BaSr4Ta4O15 [P3m1] by hybrid DFT (HSE06) (remark: doubtful: the cell and its end members may not have kept one structure) → formation energy referenced to the P-3m1 phases of Ba5Ta4O15 and Sr5Ta4O15 -3.102 meV/atom
Cd1 Cu4 Yb1 [No. 216], point defect Vac(Cd)^0, 24-atom supercell by DFT (r2SCAN) → average outward movement of the atoms coordinating the defect site 0.004 Å, max. displacement of host atoms 0.136 Å
Ag6 Al2 Cu3 In1 [No. 12] by r2SCAN+D3(BJ)-ATM → electronic density of states near the Fermi level (within about 0.4 eV) 0.291 states/eV per atom
Au2 Ga1 Mn1(110) [No. 225], 8.9 Å thick layer by hybrid DFT (HSE06) → computed E_gap 0.00 eV
Fe3 Ta1 V2 [No. 123] by PET-OMat-S (machine-learned potential) → modulus of rigidity (Hill average) 88.50 GPa, E_Hill 233.2 GPa, C11 362.1 GPa, C12 134.0 GPa, C13 138.0 GPa, C33 373.7 GPa
Ca4Sn3GeN8 [R-3m], neutral N vacancy (next to 3 Ca, 1 Ge and 2 Sn), 32-atom cell by DFT (r2SCAN) → average outward movement of the atoms coordinating the defect site 0.017 Å, max. displacement of host atoms 0.161 Å
NiAs-type SnCu, point defect Mg(Sn), 1/16 substitution by AM05 → electronic density of states near the Fermi level (within about 0.4 eV) 0.326 states/eV per atom
bismuth(III) sulfide(0001) [No. 167], 6.2 Å thick layer by DFT-LDA → electron affinity χ 4.01 eV
SrIn2I4 [C2/m], Te substituting for I (3-fold site), 1 in 20 by BEEF-vdW → computed width of the largest electronic gap close to E_F 2.018 eV, computed HOMO-LUMO energy gap ΔE_HL 0.217 eV
Al2 Ca2 Ga1 [No. 12], point defect Ga(Al)^0 (9-fold site), 30 atoms per supercell, pure elements as reference by SevenNet-0 (machine-learned potential) → formation energy E_f -0.54 eV
Mn2 Ni6 Pt1 [No. 12] by DFT (r2SCAN) → magnetization M 1.32 μB/atom
calcium peroxide(010) [No. 33], 7.2 Å thick layer by DFT (r2SCAN) → electron affinity χ 1.27 eV
Z phase (NbCrN), point defect P(N), 1/8 substitution by hybrid DFT (HSE06) → substitution energy E_sub 4.27 eV
C3 Hf2 V1(110) [No. 139], 6.7 Å thick layer by hybrid DFT (HSE06) → electron work function 3.58 eV
Bi1 In1 O4 [No. 65] by MACE-MPA-0 (machine-learned potential) → modulus of rigidity (Hill average) 55.51 GPa, E_Hill 145.2 GPa, Poisson's ratio (Hill) 0.308, longitudinal sound speed in the polycrystalline material 5.117 km/s, speed of sound (shear waves, polycrystal) 2.696 km/s, Debye temperature (elastic) 371.9 K
VInSbF6 [P3], neutral F vacancy (2-fold site), 27-atom cell, from the pure elements by vdW-DF (remark: doubtful: it includes the strain energy of another functional's geometry) → formation energy E_f 3.61 eV
RbNiBr3 [P63/mmc], (10-10) surface, 18.8 Å film by WC (remark: not the ground state; doubtful: it includes the strain energy of another functional's geometry) → surface energy 0.13 J m-2
As1 Ga2 P1 [No. 6], point defect Sn(P) (site 1 of 4), 1/8 substitution by rev-vdW-DF2 (remark: doubtful) → total spin magnetic moment of the cell 0.012 μ_B, max. atomic spin moment m_s 0.003 μ_B
Pb1 Ta7 W8 [No. 12], dopants far apart by r2SCAN+SOC (remark: doubtful: it includes the strain energy of another functional's geometry) → pair binding energy (negative = bound) -0.128 eV
full-Heusler MnCo2Al by PBEsol+DMFT → largest persistent d-electron local moment in the paramagnet 3.237 μ_B, largest instantaneous d-shell moment m_inst 3.460 μ_B
Ag1 In3 Ir2 Y3 [No. 189] by optB88-vdW (remark: doubtful: it includes the strain energy of another functional's geometry) → formation energy from the elements -0.65 eV/atom
Al9 Ta1 Ti2(100) [No. 12], 20.5 Å thick layer by DFT (r2SCAN) → electronic density of states near the Fermi level (within about 0.2 eV) 0.436 states/eV per atom
Cd3Zn2SeTe4 [I-4m2], (100) surface, 4.4 Å film by hybrid DFT (HSE06) → computed lowest direct band-gap energy E_dir 2.437 eV
Y1 Zn6 Zr5(001) [No. 71], 7.1 Å thick layer by hybrid DFT (HSE06) → computed E_gap 0.00 eV
P1 Rh1 Ta1(001) [No. 62], 7.1 Å thick layer by vdW-DF2 (remark: doubtful: it includes the strain energy of another functional's geometry) → surface energy 1.37 J m-2
Au2 Cu1 Ta1(110) [No. 99], 10.1 Å thick layer by r2SCAN+SOC → electron work function 4.66 eV
GaBAs2 [P3m1], N substituting for As (site 3 of 6), 1 in 24 by DFT (r2SCAN) (remark: doubtful: the result may have an error that comes from the set-up or the analysis) → average distance from the impurity site to the 4 nearest atoms 1.897 Å
Mo1 Te4 W1 [No. 35], nanosheet, number of layers: 2 by hybrid DFT (HSE06) → CBM effective mass 0.38 m_0
NaBeP [P4/nmm], (100) surface, 7.5 Å film by r2SCAN+D4 → VBM depth below vacuum 3.74 eV
C5 Nb1 Zr5(100) [No. 12], 14.7 Å thick layer by DFT (PBEsol) → surface energy 3.74 J m-2
Au5 Hg2 Pd2 [No. 12] by DFT (PBEsol) → cell volume per atom 17.1 Å3/atom
Ni3In2Bi [P-6m2], neutral Ni-on-Bi antisite, 36-atom cell by DFT (PBEsol) → electronic density of states near the Fermi level (within about 0.4 eV) 0.592 states/eV per atom